Calculated properties

r²SCAN, against HSE06's band edges predicts that Li on Mg's site in Mg3B2N4 (P2/c) has a defect's acceptor level, above the valence-band top of 1.64 eV and a defect's deepest level, from the nearer band edge of 1.64 eV.
a hydrogen-like model (on r²SCAN+rVV10's band mass) predicts that interstitial H in Ca5Bi2I4 (P2/m) (remark: a hydrogen-like estimate) has a defect's acceptor level, above the valence-band top of 0.10 eV and a defect's deepest level, from the nearer band edge of 0.10 eV.
r²SCAN, against HSE06's band edges predicts that the point defect F_i in Al2Si2O7 (P-31m) has a defect's acceptor level, above the valence-band top of 3.50 eV and a defect's deepest level, from the nearer band edge of 3.50 eV.
r²SCAN, against HSE06's band edges predicts that N on O's site in Ga4Sb2O9 (Pbam) has a defect's acceptor level, above the valence-band top of 1.40 eV and a depth of N's deepest level of 1.40 eV.
r²SCAN+rVV10, against HSE06's band edges predicts that the point defect Be_Al in AlSBr (Pmmn) has a defect's acceptor level, above the valence-band top of 1.01 eV and a defect's deepest level, from the nearer band edge of 1.01 eV.
r²SCAN, against HSE06's band edges gives the point defect Va_O in monoclinic Ba2TiO4 a defect's acceptor level, above the valence-band top of 5.30 eV and a defect's deepest level, from the nearer band edge of 2.30 eV.
r²SCAN, against HSE06's band edges gives Li on Zn's site in Zn2PI (I-42d) a defect's acceptor level, above the valence-band top of 0.75 eV and a defect's deepest level, from the nearer band edge of 0.75 eV.
r²SCAN+rVV10, against HSE06's band edges predicts that the point defect As_Se in Zn3BeSe4 (I-42m) has a defect's acceptor level, above the valence-band top of 0.94 eV, a defect's deepest level, from the nearer band edge of 0.94 eV and a peak energy of the acceptor's emission of 1.78 eV.
r²SCAN+rVV10, against HSE06's band edges predicts that the point defect Be_Al in Al3SbBr6 (P21) has a defect's acceptor level, above the valence-band top of 1.46 eV, a defect's deepest level, from the nearer band edge of 1.46 eV, a peak energy of the acceptor's emission of 2.06 eV and a defect's classical barrier to capture of 1.50 eV.
r²SCAN, against HSE06's band edges predicts that the point defect Na_Sr in Sr4BiSe2I (I4/mmm) has a defect's acceptor level, above the valence-band top of 0.23 eV, a defect's deepest level, from the nearer band edge of 0.23 eV and a peak of the defect's emission of 0.95 eV.
r²SCAN+rVV10, against HSE06's band edges gives the point defect Va_Na in Na5In2Ga3O10 (C2/m) a defect's acceptor level, above the valence-band top of 1.10 eV and a defect's deepest level, from the nearer band edge of 1.10 eV.
r²SCAN, against HSE06's band edges gives the point defect Li_Zn in RbLaZnTe3 (Cmcm) a defect's acceptor level, above the valence-band top of 0.31 eV, a defect's deepest level, from the nearer band edge of 0.31 eV and a defect's classical barrier to capture of 0.74 eV.
r²SCAN+rVV10, against HSE06's band edges gives the point defect As_Te in MgBe2Te2Se (P3m1) a defect's acceptor level, above the valence-band top of 0.61 eV and a defect's deepest level, from the nearer band edge of 0.61 eV.
r²SCAN+rVV10, against HSE06's band edges predicts that the point defect B_C in GeSi7C8 (P3m1) has a defect's acceptor level, above the valence-band top of 0.83 eV, a defect's deepest level, from the nearer band edge of 0.83 eV, a peak energy of the acceptor's emission of 2.12 eV and a defect's classical barrier to capture of 4.97 eV.
r²SCAN+rVV10, against HSE06's band edges gives the point defect P_S in ZnBe2SeS2 (Cmc21) a defect's acceptor level, above the valence-band top of 1.01 eV, a defect's deepest level, from the nearer band edge of 1.01 eV, a peak energy of the acceptor's emission of 2.68 eV and a defect's classical barrier to capture of 4.45 eV.
r²SCAN+rVV10, against HSE06's band edges gives As on Se's site in Ge2SiSe4Br4 (P2221) a defect's acceptor level, above the valence-band top of 1.71 eV, a peak energy of the acceptor's emission of 0.60 eV and a defect's classical barrier to capture of 0.19 eV.
r²SCAN+rVV10, against HSE06's band edges predicts that the point defect In_Sn in SnIrI5 (P21) (remark: relaxed again to a volume 8% smaller than its try's) has a defect's acceptor level, above the valence-band top of 0.83 eV, a defect's deepest level, from the nearer band edge of 0.83 eV, a peak energy of the acceptor's emission of 1.43 eV and a defect's classical barrier to capture of 6.07 eV.
r²SCAN+rVV10, against HSE06's band edges predicts that the point defect Zn_Ga in Zn2InGaAl2Sn2N8 (Pc) (remark: with a trapped carrier that spread in a larger cell) has a defect's acceptor level, above the valence-band top of 0.50 eV and a defect's deepest level, from the nearer band edge of 0.50 eV.
r²SCAN, against HSE06's band edges gives N on S's site in MgCdZn2S4 (P-4m2) a defect's acceptor level, above the valence-band top of 0.76 eV and a defect's deepest level, from the nearer band edge of 0.76 eV.
r²SCAN, against HSE06's band edges predicts that K on Sr's site in Ruddlesden-Popper Sr2SnO4 (I4/mmm) has a defect's acceptor level, above the valence-band top of 1.10 eV and a defect's deepest level, from the nearer band edge of 1.10 eV.
r²SCAN, against HSE06's band edges gives Be on Al's site in AlSi3C3N (P3m1) a defect's acceptor level, above the valence-band top of 0.43 eV, a defect's deepest level, from the nearer band edge of 0.43 eV, a peak of the defect's emission of 1.89 eV and a defect's classical barrier to capture of 1.08 eV.
r²SCAN+rVV10, against HSE06's band edges gives the point defect Sb_Te in GaTeI (Pnnm) (remark: relaxed again to a b axis 8% shorter than its try's) a defect's acceptor level, above the valence-band top of 0.71 eV and a defect's deepest level, from the nearer band edge of 0.71 eV.
r²SCAN, against HSE06's band edges gives the point defect P_S in Zn3BeAlAsS4 (P1) a defect's acceptor level, above the valence-band top of 0.86 eV, a defect's deepest level, from the nearer band edge of 0.86 eV, a peak energy of the acceptor's emission of 2.23 eV and a defect's classical barrier to capture of 3.99 eV.
a hydrogen-like model (on r²SCAN+rVV10's band mass) predicts that the point defect H_i in Cu2BeSiTe4 (Pmn21) (remark: a hydrogen-like estimate) has a defect's acceptor level, above the valence-band top of 0.04 eV and a defect's deepest level, from the nearer band edge of 0.04 eV.